Computed values

1. Sc4HfPd5 (P4/mmm), (110) surface, 9.2 Å film: HSEsol (remark: doubtful: it includes the strain energy of another functional's geometry) surface energy 1.4 J/m²
2. Cu4Ni (110) surface (I4/m), 11.9 Å thin film: r2SCAN+rVV10 surface energy 2.3 J/m²
3. RuCo4Ni (Amm2), (010) surface, 7.5 Å film: MACE-MPA-0 (machine-learned potential) surface energy 2.5 J/m²
4. Pt3S4Te2 (010) surface (C2/m), 11.3 Å thin film: r²SCAN (remark: doubtful: it includes the strain energy of another functional's geometry) surface energy 0.8 J/m²
5. AgCs3F4 (100) surface (Immm), 8.1 Å thin film: SevenNet-0 (machine-learned potential) surface energy 0.2 J/m²
6. Ni2PdFeMn2 (110) surface (P4mm), 3.9 Å thin film: r2SCAN+rVV10 (remark: doubtful: it includes the strain energy of another functional's geometry) surface energy 2.1 J/m²
7. AgPt2B (11-20) surface (R3m), 7.6 Å thin film: r²SCAN surface energy 1.4 J/m²
8. CaAg2SiSe4 (I222), (100) surface, 10.6 Å film: r²SCAN (remark: doubtful: the cells may differ in a second way, such as a distortion that only some of them made, so their differences needn't come from the stated change) surface energy 0.3 J/m²
9. CoPdNi3 (R3m), (11-20) surface, 6.3 Å film: MACE-MPA-0 (machine-learned potential) surface energy 2.1 J/m²
10. BeO (0001) surface (P63/m), 4.1 Å thin film: HSE surface energy 1.3 J/m²
11. HfGe (001) surface (Fm-3m), 16.1 Å thin film: GGA-PBEsol surface energy 1.1 J/m²
12. FeCo (110) surface (Pm-3m), 7.9 Å thin film: GGA-PBEsol surface energy 2.6 J/m²
13. HfMg2O4 (100) surface (C2/m), 21.1 Å thin film: SevenNet-0 (machine-learned potential) surface energy 0.6 J/m²
14. Sn5AuP4 (001) surface (I4/mmm), 13.8 Å thin film: GGA-PBEsol surface energy 0.5 J/m²
15. Th2N2Se (11-20) surface (P-3m1), 4.0 Å thin film: r²SCAN surface energy 1.1 J/m²
16. Sn2Sc6N (111) surface (Fm-3m), 20.5 Å thin film: vdW-DF3-opt2 (remark: doubtful: it includes the strain energy of another functional's geometry) surface energy 1.3 J/m²
17. K2VBr6 (C2/m), (110) surface, 11.7 Å film: MACE-MPA-0 (machine-learned potential) surface energy 0.0 J/m²
18. Al8Ru (110) surface (I4/mmm), 11.9 Å thin film: DFT-LDA (remark: doubtful: it includes the strain energy of another functional's geometry) surface energy 1.3 J/m²
19. SrScAs (I4/mmm), (100) surface, 8.7 Å film: r2SCAN+SOC (remark: doubtful: it includes the strain energy of another functional's geometry) surface energy 0.8 J/m²
20. LiBaAlF6 (P312), (11-20) surface, 10.3 Å film: PET-MAD-S 1.6 (machine-learned potential) surface energy 0.6 J/m²
21. ZnInSn (F-43m), (110) surface, 18.6 Å film: MACE-MPA-0 (machine-learned potential) surface energy 0.4 J/m²
22. CoIr (10-10) surface (P-3m1), 6.9 Å thin film: HISS (remark: doubtful: it includes the strain energy of another functional's geometry) surface energy 2.3 J/m²
23. LuLaO2 (R-3m), (11-20) surface, 5.1 Å film: r2SCAN+D4 surface energy 1.7 J/m²
24. NiLaAs2 (100) surface (P4/nmm), 7.9 Å thin film: HSE (remark: doubtful: it includes the strain energy of another functional's geometry) surface energy 0.8 J/m²